formula & symmetry & system & functional & remark & result & expt. \\
\hline
InGaAl4P6 & P3m1 & - & PET-OMat-S (machine-learned potential) & - & mean atomic volume 21.7 Å³/atom & - \\
Rb$_2$WCl$_6$ & Fm-3m, #225 & - & PET-OMAD-S (machine-learned potential) & - & bulk modulus K 13 GPa & - \\
Ga$_2$GeSiO$_7$ & Cm, #8 & - & revPBE & doubtful: it includes the strain energy of another functional's geometry & enthalpy of formation -1.74 eV/atom & - \\
CdHgTe$_2$ & Pmn2$_1$, #31 & - & TASK & - & calculated E$_{gap}$ 0.86 eV & - \\
AlIn3PSb3 & R3m & - & DFT-PBEsol & - & bulk modulus K 49 GPa & - \\
SrZnSbF & P4/nmm, #129 & - & PBE+D4 & - & mean atomic volume 21.9 Å³/atom & - \\
MnFePtNi & Pmmm, #47 & ε$_{biax}$ = -2.4% in the (001) plane, all other strains zero & DFT-PBEsol & - & calculated E$_{gap}$ 0.00 eV & - \\
InGa$_2$N$_3$ & Cm, #8 & - & GFN1-xTB (tight binding) & - & mean atomic volume 14.2 Å³/atom & - \\
SrPbO$_3$ & Pm-3m, #221 & - & DFT-PBE & without LO-TO splitting & maximum zone-center phonon frequency (no LO-TO splitting) 583 cm-1 & - \\
CaMnSe$_2$ & I4$_1$/amd, #141 & - & DFT-r2SCAN & - & electron band mass 0.56 m₀ & - \\
Ba$_2$ZrTiO$_6$ & Fm-3m, #225 & uniaxial strain ε = +1% along [001] & DFT-PBE & - & calculated lowest direct band-gap energy E$_{dir}$ 2.373 eV & - \\
GeSiN$_2$O & Cm, #8 & ε$_{biax}$ = -1.5% in the (001) plane & DFT-PBEsol & - & longest Ge bond length in the first coordination shell 1.833 Å; ε$_⊥$ (normal to the (001) plane) 0.319 % & - \\
Si$_3$Ge$_5$ & P-43m, #215 & ε$_{biax}$ = +1% in the (001) plane, all other strains zero & vdW-DF-cx & doubtful: the gap is so narrow that the bands may be crossed or inverted & calculated E$_{gap}$ 0.10 eV & - \\
ZrMoC$_2$ & R-3m, #166 & - & RPBE & doubtful: it includes the strain energy of another functional's geometry & enthalpy of formation -0.48 eV/atom & - \\
RbLiSO & P3m1, #156 & - & GW (G0W0 from PBE) & - & calculated E$_{gap}$ 2.76 eV & - \\
α-quartz SiO$_2$ & P3$_2$21, #154 & - & DFT-PBE & - & calculated E$_{gap}$ 5.89 eV & band gap = 8.9 eV (hexagonal, direct) \\